wurtzite GaN with substitutional Zn (4.17% of cations) and substitutional O (4.17% of anions), zero stress, single Ga46Zn2N46O2 SQS, monodomain state by r2SCAN (remark: not checked against measurements) → elastic constant C11 351 GPa, elastic constant C12 131 GPa, elastic constant C13 95 GPa, elastic constant C33 388 GPa, elastic constant C44 94 GPa
Σ5 (310)[001] symmetric tilt grain boundary in CsCl-type RuAl by r2SCAN (remark: not checked against measurements) → work of separation 3.66 J/m²
monoclinic hafnium(IV) oxide, S on the O site, lowest-energy configuration for each charge state by r2SCAN (remark: the supercell may bias an open shell's anisotropy; not checked against measurements) → slope of the formation energy with tensile biaxial strain in the (001) plane (charge -1, Fermi level at the valence band top) -310 meV/%, slope of the formation energy with tensile strain under uniaxial stress along [100] (charge -1, Fermi level at the valence band top) -68 meV/%
MoF6 adsorbed on bare amorphous InGaZnO4, coverage 0.86 per nm², intact by r²SCAN+rVV10 (remark: partly dissociated, with a bond stretched by over 18%; one small patch, and a learned potential made the glass; a bond of the surface opens) → deformation energy of the surface 3.95 eV, deformation energy of the adsorbate 4.92 eV, interaction energy of the deformed adsorbate and surface -11.61 eV, nonlocal dispersion term of the adsorption energy -0.33 eV
C2H5* → CH3* + CH2* on the Si-terminated C49-TiSi2(021) surface (a < c < b) by rev-vdW-DF2 (remark: not checked against measurements) → reaction energy (each species adsorbed separately) -0.05 eV
a-SiO2 (4.1 OH/nm²), reaction O-[C3H9Si]* + Ru(acac)2(CO)2 → O-Ru(acac)(CO)2* + [C3H9Si]acac (Ru(acac)2(CO)2 = bis(acetylacetonato)dicarbonylruthenium) at a full inhibitor layer of (dimethylamino)trimethylsilane (bound by SiMe3(NMe2) + H* → SiC3H9* + C2H7N; 2.8 per nm²), 1.45 nm² supercell, gas pressure 10 Pa by transition-state theory on r²SCAN+rVV10 (remark: not checked against measurements; from a constrained structure, not a true saddle; one patch of a glass that a learned potential made; the final products' energy is unknown; the slab has a lower form; with estimated vibrations) → log10 of the net rate per site in s⁻¹, ignoring competing reactions (150 °C) -40.7, log10 of the net rate per site in s⁻¹, ignoring competing reactions (250 °C) -33.7, log10 of the net rate per site in s⁻¹, ignoring competing reactions (350 °C) -29.0
cyclo[CH2CH2CH2CHCH] adsorbed on Mo/Si-terminated tetragonal MoSi2(110) by r²SCAN+rVV10//rev-vdW-DF2 (remark: the same calculation in rev-vdW-DF2 missed its lab check on binding energies) → harmonic free energy of adsorption at 10 Pa (200 °C) 0.03 eV, harmonic free energy of adsorption at 10 Pa (300 °C) 0.32 eV, harmonic free energy of adsorption at 10 Pa (400 °C) 0.60 eV
gas-phase dissociative electron attachment e⁻ + SiHMe3 → SiHMe2 + CH3⁻ by r²SCAN-D4//ωB97X-D3(BJ) (remark: not checked against measurements) → thermochemical threshold energy at 0 K 3.70 eV
the gas-phase dissociative electron attachment e⁻ + nPr → CH3CH2CH⁻ + H, parent molecule: propyl radical by B2GP-PLYP-D3(BJ)//ωB97X-D3(BJ) (remark: not checked against measurements) → thermochemical threshold energy at 0 K 4.10 eV
the reaction CH2CHO* + O* → CH2CO* + OH* on Mo(110) by r²SCAN+rVV10//rev-vdW-DF2 (remark: the same calculation in rev-vdW-DF2 missed its lab check) → activation barrier from the separately adsorbed reactants 1.69 eV
an isolated pair of neutral Ti and Br atoms, lowest electronic state found, positive if the Br end is positive by scalar-relativistic r²SCAN → dipole moment (1.2 Å apart) 0.32 D, dipole moment (1.3 Å apart) -0.54 D, dipole moment (1.4 Å apart) -0.99 D, dipole moment (1.5 Å apart) -1.12 D, dipole moment (1.6 Å apart) -1.16 D, dipole moment (1.8 Å apart) -1.36 D
loss of one F atom from adsorbed Al(CH3)2F to the Al/Ni-terminated NiAl(110) surface, leaving Al(CH3)2* and F* by r²SCAN+rVV10//rev-vdW-DF2 (remark: this method puts whole depositions too far uphill) → reaction energy (each species adsorbed separately) 0.64 eV